Calculated properties

At the r2SCAN level, MgScRhSn (F-43m, cubic) (remark: without LO-TO splitting) shows a maximum zone-center phonon frequency (no LO-TO splitting) of 253 1/cm.
At the HSE06 level, Au2Sc2SeS3 (Cm) (remark: without LO-TO splitting) shows a maximum zone-center phonon frequency (no LO-TO splitting) of 352 1/cm.
According to HISS, ZrAuGa$_{2}$ (P4/mmm, tetragonal) (at a pressure of 1.5 GPa) (remark: without LO-TO splitting) has a maximum zone-center phonon frequency (no LO-TO splitting) of 237 1/cm.
At the SevenNet-0 (machine-learned potential) level, GdKO$_{2}$ (R-3m, rhombohedral) (remark: without LO-TO splitting) shows a maximum zone-center phonon frequency (no LO-TO splitting) of 475 1/cm.
According to HSE06, LaOsSi3 (I4mm) (-3% biaxial strain in the (001) plane, other dimensions held) (remark: without LO-TO splitting) has a maximum zone-center phonon frequency (no LO-TO splitting) of 439 1/cm.
According to MACE-MPA-0 (machine-learned potential), BaSrInAsO6 (F-43m) (remark: without LO-TO splitting) has a maximum zone-center phonon frequency (no LO-TO splitting) of 706 1/cm.
At the r2SCAN level, CaIn2SnO6 (R3) (at 9 GPa) (remark: without LO-TO splitting) shows a maximum zone-center phonon frequency (no LO-TO splitting) of 663 1/cm.
At the r2SCAN level, Ag$_{2}$ScF$_{5}$ (Immm, orthorhombic) (at a pressure of 3 GPa) (remark: without LO-TO splitting) shows a maximum zone-center phonon frequency (no LO-TO splitting) of 542 1/cm.
At the PBEsol level, ordered Ga$_{0.25}$Al$_{0.75}$As (Pm, monoclinic) (remark: without LO-TO splitting) shows a maximum zone-center phonon frequency (no LO-TO splitting) of 359 1/cm.
According to PBEsol, BaSrAgZn (R3m, rhombohedral) (remark: without LO-TO splitting) has a maximum zone-center phonon frequency (no LO-TO splitting) of 157 1/cm.
At the HSE06 level, Hf$_{2}$VMo$_{2}$ (R-3m, rhombohedral) (+1.2% uniaxial strain parallel to [11-20]) (remark: without LO-TO splitting) shows a maximum zone-center phonon frequency (no LO-TO splitting) of 231 1/cm.
At the r2SCAN level, YTi2Mn3 (P4/mmm) (remark: doubtful; without LO-TO splitting) shows a maximum zone-center phonon frequency (no LO-TO splitting) of 224 1/cm.
According to N12, RbYRuH$_{6}$ (F-43m, cubic) (remark: without LO-TO splitting) has a maximum zone-center phonon frequency (no LO-TO splitting) of 1752 1/cm.
According to MACE-MPA-0 (machine-learned potential), Zn$_{3}$STe$_{2}$ (C222, orthorhombic) (remark: without LO-TO splitting) has a maximum zone-center phonon frequency (no LO-TO splitting) of 228 1/cm.
According to PET-OMat-S (machine-learned potential), Sr$_{2}$MnSnO$_{6}$ (I4/m, tetragonal) (+2.4% isotropic strain within the (001) plane) (remark: without LO-TO splitting) has a maximum zone-center phonon frequency (no LO-TO splitting) of 679 1/cm.
At the HSE06 level, SrLaAg$_{2}$Ge$_{2}$ (P-3m1, trigonal) (remark: without LO-TO splitting) shows a maximum zone-center phonon frequency (no LO-TO splitting) of 176 1/cm.